amorphous Al$_2$O$_3$ with a surface OH density of 7.2 nm⁻², N atom (bonded to H and 2 C) of intact adsorbed imidazole, coverage 0.90 per nm² by r²SCAN ΔSCF on r²SCAN+rVV10 geometries (remark: not checked against measurements; one small patch, and a learned potential made the glass; the surface is metastable, as it has a lower form) → core-level N 1s binding-energy shift (relative to N bonded to H and 2 C in gaseous imidazole) 0.68 eV, initial-state part of the N 1s shift (relative to N bonded to H and 2 C in gaseous imidazole) 1.53 eV, final-state (screening) part of the N 1s shift (relative to N bonded to H and 2 C in gaseous imidazole) -0.85 eV
gas-phase reaction FeF2 → FeF + F by PBE0-D3(BJ) (remark: a ground state's spin is unsure) → BDE at 298 K 542.4 kJ mol⁻¹, reaction entropy at a temperature of 298 K and a pressure of 1 bar 132 J/(mol K)
CsCl-type RuAl Σ3 (112)[1$\bar{1}$0] symmetric tilt boundary with Mo replacing Al, 2.29 solute atoms per nm² by PBEsol + Landauer transport (remark: the same calculation in r2SCAN missed its lab check on pure metals' clean boundaries; may not be converged) → excess specific resistance relative to the clean boundary 0.168 fΩ m², AR 0.790 fΩ m², mean reflection coefficient for electrons 51.9 %, Landauer conductance per unit area 0.6573 ×10¹⁵ S/m²
diamond cubic silicon, interstitial Zn atom, charge +1, spin 1/2, about Td symmetry, nucleus: Si with 4 Si at 2.36 Å, 7.08 Å from the atom with the most spin, mean of 4 alike by PBEsol on HSE06 geometries (remark: probably depends on the cell's size) → Voronoi spin population of the atom 0.001 electrons
amorphous Ga-Zn mixed oxide with a molar Ga-to-Zn ratio of 5:1, O atom (of a hydroxyl; neighbours Ga at 1.92 Å (which has 4 O), Ga at 2.17 Å (4 O); H at 0.974 Å; 0.97 Å from the defect) at interstitial H (charge -1; as a hydroxyl; nearest metals Ga at 2.3 Å, Zn at 2.4 Å, Ga at 2.5 Å, Ga at 2.6 Å and Ga at 2.7 Å) by LAK on r²SCAN geometries (remark: such values missed their lab check; a learned potential made the glass; metals trap two of the electrons, and in HSE06 such forms are almost never as stable as charge +1; includes a lasting rearrangement of the glass; the sign means little, as η is near 1) → ¹⁷O quadrupole coupling C_Q (eQV_zz/h) -6.55 MHz, electric-field-gradient (EFG) asymmetry η 0.90
amorphous hydrogenated silicon carbonitride (a-SiCN:H) containing 39 at.% hydrogen (Si$_{36}$N$_{22}$C$_{28}$H$_{54}$ model), one CH4 molecule, at one cell's lowest site, centred 2.81 Å from the nearest atom of the undisturbed glass, closest contact H to H 2.33 Å by rev-vdW-DF2 on r²SCAN+rVV10 geometries (remark: not checked against measurements; the glass is a bond-switching model) → solution energy E$_{sol}$ (gas-phase reference, negative = bound) -0.33 eV
bare (111)-oriented Cu$_2$O surface, ordered monolayer of the sulfonic acid C4H10O3S (R-SO3H → RSO3* + H*, R = butyl, H* on a surface anion), 3.23 molecules per nm², 1 per cell by BEEF-vdW on rev-vdW-DF2 geometries (remark: this kind of calculation missed its lab check; such changes were mostly too negative; a non-stoichiometric surface may be more stable; includes a rearrangement of the surface) → change in work function after coating, taken as the vacuum-level step with band bending neglected -0.71 eV
α-cristobalite SiO2(101) with 4.9 single silanols per nm², band of the O-H stretch of hydrogen-bonded OH bonded to Hf and Si (one mode per cell) at the reacting site after the step O-H* + HfCl4 → O-HfCl3* + HCl, 1.6 nm² cell by DFT (PBEsol) (remark: not checked against measurements; the product may have lower forms; rough, from few k-points) → IR band intensity per simulation cell (sum over both field directions parallel to the surface) 870 km/mol
bare W(110) surface, ordered monolayer of the phosphonic acid C2H7O3P (R-PO(OH)2 → RPO3H* + ½ H2, R = ethyl), 4.72 molecules per nm², 1 per cell by rev-vdW-DF2 (remark: not checked against measurements) → per-molecule reaction energy ΔE$_r$ (from the uncoated surface and gaseous reactant, ΔE$_r$ < 0 favorable) -2.94 eV, area-normalized reaction energy with respect to the uncoated substrate and the vapor (negative values favorable) -13.9 eV/nm², φ (uncoated substrate) 5.10 eV
Si(001)-(2×1)-H surface with the in-plane lattice strained −3.0% from its unstrained value, neutral As atom on Si's site, 2.22 nm² cell by r²SCAN+rVV10 → ⟨d(As–host)⟩ for the bonds of As in the top atomic layer 2.40 angstrom, mean As–host bond distance with As in the 2nd atomic layer 2.38 angstrom, mean length of the As atom's bonds to the host (in the third atomic layer (between the dimer rows)) 2.41 Å, mean length of the As atom's bonds to the host (in the third atomic layer (under a dimer row)) 2.38 Å, mean length of the As atom's bonds to the host (in the fourth atomic layer (between the dimer rows)) 2.41 Å, mean length of the As atom's bonds to the host (in the fourth atomic layer (under a dimer row)) 2.37 Å
β-Si$_3$N$_4$(0001) with mixed OH/NH termination (6.0 and 6.0 groups per nm², respectively), MoO2Cl2 adsorbed on a full inhibitor layer of bis(dimethylamino)dimethylsilane (bound by SiMe2(NMe2)2 + H* → SiC4H12N* + C2H7N; 2.0 per nm²), less one molecule per cell,, 1.50 nm² cell, gas at 10 Pa by transition-state theory on r²SCAN+rVV10 (remark: not checked against measurements; the slab has a lower form; with estimated vibrations) → log10 of the equilibrium fractional coverage of the molecular (non-dissociated) precursor state at 400 °C, ignoring its reactions -6.0
clean Cu(111) surface, reaction HfCl4 → HfCl3* + Cl* at a full inhibitor layer of CF3COOH (bound by CF3COOH → C2O2F3* + ½ H2; 6.1 per nm²), less one molecule per cell,, 1.48 nm² cell by r²SCAN+rVV10 (remark: the inhibitors move aside, over an unknown barrier) → net Bader charge of the reacting Cu atom at the TS -0.14 e, net Bader charge of the reacting Hf atom at the TS 2.46 e, net Bader charge of the reacting Cl atom at the TS -0.53 e
rearranged MoH$_2$⁺ → MoH⁺ + H (gas phase) by ωB97M-V//ωB97X-D3(BJ) (remark: not checked against measurements) → energy of dissociation at 0 K 2.93 eV
hydroxylated ($\bar{1}$11) surface of monoclinic ZrO$_2$ with 2.3 terminal OH/nm², 2.3 bridging OH/nm² and 2.3 H$_2$O/nm², band of the O-H stretch of OH bonded to Zr (3 modes per cell), 1.3 nm² cell by DFT (PBEsol) → average interatomic distance in the bonds that stretch 0.973 angstrom
monoclinic gallium oxide, Co on the Ga site, charge +1, spin 1/2, on the Ga site with 6 O at a mean 2.00 Å, about Cs symmetry, nucleus: Co with 6 O at 1.84 to 1.95 Å, part of the defect and with the most spin by r²SCAN on HSE06 geometries (remark: transition-metal guests' couplings missed their lab check; the orbital term is left out, and may be large; in a test radical the isotropic part was over 25% off the all-electron value) → isotropic HFC a$_{iso}$ for cobalt-59 -97.6 MHz, ⁵⁹Co anisotropic HFCC T (A$_∥$ = a$_{iso}$ + 2T) -99.8 MHz
the third transition state in the aqueous cleavage of the In-Sb bond of InCl2(H2O)-SbH2 (a cluster model of InSb) by HBr, 3 further explicit waters, etchant at 1 mol/L, its parts already together, a path on which the metal first binds the new group; at this point: In-Sb breaks by B3LYP-D4/C-PCM → In–Sb_LG distance (LG: leaving group) 3.675 angstrom, magnitude of the unstable-mode frequency 48 cm^-1
a 2-atom Co cluster on chlorinated monoclinic HfO2(-111), with 2.3 terminal Cl and 6.9 bridging Cl per nm², lowest form found, including any reaction with the surface by HSE06+D3(BJ)//r²SCAN+rVV10 (remark: the same calculation in r2SCAN+rVV10 missed its lab check; it reacts with the surface, and a lower structure may well be missing) → energy released per atom on forming the adsorbed cluster from free gas-phase atoms (positive if exothermic) 1.99 eV
O-covered Ir(111) (0.25 ML, fcc sites, 2×2), C atom (bonded to H, 2 C and Mg, and to Ir of the surface) of intact adsorbed MgCp2, coverage 0.98 per nm² by RPBE ΔSCF on r²SCAN+rVV10 geometries (remark: its lab check passed, but had no case like this; partly dissociated, with a bond stretched by over 18%) → Fermi-referenced C 1s XPS binding energy calibrated to a single measured peak 284.01 eV
LaF3(0001), reaction La* + 3 F* + C2H6(g) → La vacancy + LaF2(C2H5)(g) + HF(g) at a top La atom (originally bonded to 9 F), 1.33 nm² cell by HSE06-D3(BJ)//r²SCAN+rVV10 (remark: r2SCAN+rVV10 missed its lab check on which materials etch) → energy of the overall reaction per atom removed 8.55 eV
the reaction PF3* → PF2* + F* on Si-terminated CoSi2(111) by rev-vdW-DF2 (remark: not checked against measurements) → energy of reaction with all species adsorbed separately 0.07 eV
amorphous In-Ga-Zn oxide (In:Ga:Zn = 2:1:2), O atom (bonded to 2 Ga and 1 Zn; 3.81 Å from the defect) at interstitial H (charge -1; as a hydroxyl; nearest metals Zn at 2.3 Å, In at 2.5 Å, Zn at 2.5 Å, In at 2.6 Å and Ga at 2.7 Å) by HSE06 on r²SCAN geometries (remark: such values missed their lab check; a learned potential made the glass; it may ionize in a larger cell; metals trap two of the electrons, and in HSE06 such forms are almost never as stable as charge +1; includes a lasting rearrangement of the glass) → ¹⁷O quadrupole coupling C_Q (eQV_zz/h) 4.48 MHz
B33 nitinol, r2SCAN structure, axes a < c < b by r²SCAN + Boltzmann transport with a constant mean free path (remark: this method missed its lab check; the bands' parts of the mean Hall coefficient nearly cancel, so unequal scattering could change even its sign) → ordinary R$_H$ at 295 K (H ∥ a, low-field limit, negative if electron-like) -4.14 ×10⁻¹⁰ m³/C, weak-field ordinary Hall coefficient at 295 K with the magnetic field along the b axis 2.77 ×10⁻¹⁰ m³/C, ordinary part of the weak-field Hall coefficient at 295 K for H//c (R$_H$ < 0 if electron-like) -3.85 ×10⁻¹⁰ m³/C, ordinary Hall coefficient R$_0$ in the weak-field limit at 295 K, averaged over directions (negative for electron-like carriers) -1.74 ×10⁻¹⁰ m³/C
WSi$_2$ (tungsten disilicide) (I4/mmm), free-standing (110) nanofilm (thickness 0.45 nm), 2 atomic layers, 300 K, current along [1-10] by r2SCAN meta-GGA (remark: not checked against measurements) → G$_{ball}$/W (ΔE$_F$ = -0.2 eV) 2.61 G₀/nm, G$_{ball}$/W (ΔE$_F$ = -0.1 eV) 2.92 G₀/nm, G$_{ball}$/W (ΔE$_F$ = +0.1 eV) 4.71 G₀/nm, G$_{ball}$/W (ΔE$_F$ = +0.2 eV) 4.52 G₀/nm
Se-site NO substitutional in a freestanding trigonal-prismatic (2H) MoSe$_2$ monolayer by rev-vdW-DF2 (remark: the same atoms are lower as another defect; such values missed their lab check) → ε(+/0) − E$_v$ -0.03 eV, E$_c$ − ε(+/0) 1.52 eV, absolute (+1/0) transition level (vacuum level = 0) -5.56 eV, ε(0/-) − E$_v$ 0.76 eV, E$_c$ − ε(0/-) 0.73 eV, absolute (0/-1) transition level (vacuum level = 0) -4.77 eV